## amorphous phase of In-Ga-Zn-O with 1:1:4 cation stoichiometry, In atom (bonded to 6 O; 3.77 Å from the defect) at an O vacancy holding one H (charge -1; as H on metal; the missing O was bonded to 1 In and 3 Zn; nearest metals Zn at 1.7 Å, Zn at 1.9 Å, Zn at 2.0 Å, In at 2.4 Å and Zn at 3.6 Å)
DFT-r2SCAN results
remark: not checked against measurements; a learned potential made the glass; it may ionize in a larger cell; metals trap two of the electrons, and in HSE06 such forms are almost never as stable as charge +1; includes a lasting rearrangement of the glass; without the cell's charged background, about 0.2 eV higher per unit of positive charge; with the core hole its sign may differ
initial-state In 1s binding-energy shift (relative to its element's mean in the defect-free film): 0.04 eV
initial-state In 1s binding-energy shift (relative to the same atom without the defect): -0.11 eV

## Ru(0001) surface with a 1/4 ML p(2×2) oxygen adlayer in hcp hollow sites, surface Ru atom (bonded to 9 Ru, and to Si of the adsorbate; 1.2 Å below the adsorbate-free surface's top heavy atom) beside intact adsorbed SiF2, surface coverage 0.99 nm⁻²
RPBE ΔSCF on r²SCAN+rVV10 geometries results
remark: its lab check passed, but had no case like this; a bond of the surface opens
core-level Ru 3d5/2 binding energy (from the Fermi level, calibrated to one measured line): 279.72 eV
core-level Ru 3d5/2 binding-energy shift (relative to the substrate's own line): -0.27 eV

## amorphous gallium zinc oxide with an atomic Ga:Zn ratio of 2:1, Zn atom (bonded to 4 O; 3.98 Å from the defect) at interstitial H (charge -1; as a hydroxyl; nearest metals Ga at 2.4 Å, Ga at 2.5 Å, Ga at 2.6 Å, Ga at 2.8 Å and Zn at 3.0 Å)
HSE06 on r²SCAN geometries results
remark: such values missed their lab check; a learned potential made the glass; metals trap two of the electrons; includes a lasting rearrangement of the glass
quadrupole coupling C_Q of ⁶⁷Zn: -27.0 MHz

## a shorted capacitor of wurtzite Al0.67Sc0.33N (0001) between Rh(111) electrodes, 8 cation planes thick, ordered alloy with zigzag chains of the rarer cation, fcc Rh strained to fit the film, abrupt single-domain model, polarized from bottom to top, with one N moved from the film's outermost layer into the electrode at the top interface, one per 83 Å², neutral cell
LDA on r²SCAN+rVV10 geometries results
remark: not checked against measurements
energy to move that N into the electrode: 2.17 eV

## amorphous gallium zinc oxide with an atomic Ga:Zn ratio of 1:1, Ga atom (bonded to 4 O; 3.46 Å from the defect) at an O vacancy (charge 0; the missing O was bonded to 1 Ga and 3 Zn; nearest metals Zn at 1.4 Å, Zn at 1.8 Å, Zn at 2.1 Å, Ga at 2.2 Å and Ga at 3.5 Å)
DFT-r2SCAN results
remark: not checked against measurements; a learned potential made the glass; with the core hole its sign may differ
initial-state Ga 1s binding-energy shift (relative to its element's mean in the defect-free film): 0.36 eV
initial-state Ga 1s binding-energy shift (relative to the same atom without the defect): 0.17 eV

## GaP (space group F-43m) doped with 7.7×10²⁰ cm⁻³ Si occupying 3.12% of the P sublattice, periodic dopants in charge state q = 0, undoped lattice parameters from r2SCAN, w/o SOC
LAK on r²SCAN geometries results
remark: not checked against measurements
Fermi level below the valence band edge (undoped host with as many holes in rigid bands): 0.208 eV
density of states at the Fermi level (undoped host with as many holes in rigid bands): 5.7e+21 per eV per cm³

## reaction NiCp2(g) + 25 O3(g) → Ni(s) + 10 CO2(g) + 25 O2(g) + 5 H2O(g)
CCSD(T) with measured sublimation enthalpies results
reaction enthalpy at 298 K: -94.98 eV

## clean Pt(111), reaction Et* → CH2=CH2* + H* (ligand's decomposition on a metal; following C2H6 → Et* + H), surface cell area 1.07 nm²
r²SCAN+rVV10 results
remark: not checked against measurements; its electronic state is in doubt
reaction energy: -0.32 eV

## bare Pd(111), Cl atom (in Cl3Si; bonded to Si, and to Pd of the surface) of reacted SiCl4 (split into Cl3Si (on Pd) and Cl (on Pd)), coverage 0.95 per nm²
RPBE ΔSCF on r²SCAN+rVV10 geometries results
remark: its lab check passed, but had no case like this; other products may be lower
core-level Cl 2p3/2 binding energy (from the Fermi level, calibrated to one measured line): 198.26 eV

## reaction Co(tmeda)Cl2* → Co(CH3N(CH2)CH2CH2N(CH3)CH3)Cl2* + H* on Si-terminated CoSi2(111) precovered with 6.1 I per nm², 1.49 nm² cell, tmeda: tetramethylethylenediamine
optB88-vdW//rev-vdW-DF2 results
remark: the same calculation in rev-vdW-DF2 missed its lab check on clean surfaces' barriers; the layer rearranges into a higher form than its reference, and a lower one may exist; the search may have missed a lower arrangement of the layer; the barrier may be too low, as DFT didn't follow the whole path
energy of the transition state relative to the gas-phase reactant: 0.80 eV

## rutile TiO2, aluminum on the titanium site neighboring fluorine on the oxygen site, charge -1, spin 1/2, about C1 symmetry, nucleus: Ti with 6 O at 1.98 to 2.04 Å, with the most spin
DFT-HSE06 results
remark: not checked against measurements
quadrupole coupling eQVzz/h of ⁴⁷Ti: 33.8 MHz
field-gradient asymmetry η: 0.01

## amorphous In-Zn oxide (In:Zn = 1:3), O atom (bonded to 2 In and 2 Zn at 1.95 to 2.27 Å), defect-free, quenched sample 6
DFT-r2SCAN results
remark: such values missed their lab check; a learned potential made the glass
quadrupole coupling C_Q of ¹⁷O: 2.59 MHz
field-gradient asymmetry η: 0.67

## monoclinic HfO2, silicon on the hafnium site neighboring a copper interstitial defect, charge +2, spin 1/2, about C1 symmetry, nucleus: O with 1 Si at 1.80 Å, 1 Cu at 1.96 Å and 2 Hf at 2.26 to 2.31 Å, 1.96 Å from the atom with the most spin
r²SCAN on HSE06 geometries results
remark: in a test radical the isotropic part was over 25% off the all-electron value
isotropic ¹⁷O hyperfine coupling a: -46.0 MHz
axial ¹⁷O hyperfine coupling b (A∥ = a + 2b): -17.9 MHz

## amorphous In-Ga oxide (In:Ga = 2:1), O atom (bonded to 2 In and 1 Ga; 3.10 Å from the defect) at an O vacancy (charge +2; the missing O was bonded to 4 In; nearest metals In at 2.3 Å, In at 2.4 Å, In at 2.5 Å, In at 2.8 Å and In at 3.0 Å)
LAK on r²SCAN geometries results
remark: such values missed their lab check; a learned potential made the glass
quadrupole coupling C_Q of ¹⁷O: 5.30 MHz

## NH3 on acac-precovered Mo(110) (2.3 acac/nm²), 1.75 nm² cell, acac: acetylacetonate
optB88-vdW//rev-vdW-DF2 results
remark: the same calculation in rev-vdW-DF2 missed its lab check on clean surfaces; the layer has a lower arrangement that the search missed; the clean surface's cell may differ in width
change in adsorption energy from the clean surface (positive if weaker): -0.02 eV

## Rh(acac)(CO)2 adsorbed on Rh(211) precovered with 4.5 Si per nm², 1.78 nm² cell, acac: acetylacetonate
rev-vdW-DF2 results
remark: this method missed its lab check on clean surfaces; an adsorbed state may be short-lived
change in adsorption energy from the clean surface (positive if weaker): 0.54 eV